{"compound": "amorphous SiO2 with 4.1 OH per nm²", "system": "reaction O-H* + Ti(NMe2)4 → O-Ti(NMe2)3* + HNMe2 (Ti(NMe2)4 = tetrakis(dimethylamido)titanium) at a full inhibitor layer of bis(dimethylamino)dimethylsilane (bound by SiMe2(NMe2)2 + H* → SiC4H12N* + C2H7N; 2.1 per nm²), less one molecule per cell,, 1.45 nm² cell, gas at 10 Pa", "method": "transition-state theory on HSE06-D3(BJ)//r²SCAN+rVV10", "remark": "not checked against measurements; one patch of a glass that a learned potential made; the reference layer relaxed to a lower form; the slab has a lower form; with estimated vibrations", "common logarithm of the net per-site reaction rate in s⁻¹ at 150 °C, competition from other reactions ignored": 4.1, "common logarithm of the net per-site reaction rate in s⁻¹ at 250 °C, competition from other reactions ignored": 3.2, "common logarithm of the net per-site reaction rate in s⁻¹ at 350 °C, competition from other reactions ignored": 2.2}